formula, system, functional, remark, result
the gas-phase ion-pair formation e⁻ + BH(AsH3) → BH⁻ + AsH3⁺ + e⁻, -, CCSD(T)//ωB97X-D3(BJ), "not checked against measurements; a ground state's spin is unsure; a species has a lower, rearranged form; the neutral has a lower form", "Eth (thermochemical, 0 K) 9.77 eV"
"Si(111) with a full layer of H, one on each top Si atom", "etch step (*Si)Ge(OH)3 + H2O(g) → *SiH + Ge(OH)4(g) (H2O breaking the last Ge-Si back bond), surface unit cell of 1.15 nm²", RPBE//r²SCAN+rVV10, r2SCAN+rVV10 missed its lab check on barriers, activation energy from the adsorbed state 1.90 eV; saddle-point energy relative to the separated reactants 1.70 eV; transition-state energy relative to the adsorbed products 1.65 eV
"amorphous Si3N4, surface groups: 4.3 NH2/nm² + 4.3 NH/nm²", "reaction N-H* + Ru(acac)3 → N-Ru(acac)2* + Hacac (Ru(acac)3 = tris(acetylacetonato)ruthenium) at a full inhibitor layer of acetic acid (bound by AcOH + NH2* → C2H3O2* + NH3; 4.3 per nm²), 1.16 nm² surface unit cell", optB88-vdW//r²SCAN+rVV10, "not checked against measurements; crowded by its periodic images; from a constrained structure, not a true saddle; its edge-sharing tetrahedra may be unusually reactive; one patch of a glass that a learned potential made; the slab has a lower form", activation barrier from the adsorbed state 3.86 eV
the gas-phase dissociative ionization e⁻ + HfCp2F → HfCpF + Cp⁺ + 2 e⁻, -, ωB97M-V//ωB97X-D3(BJ), not checked against measurements; spin-contaminated, "Eth (thermochemical, 0 K) 12.78 eV"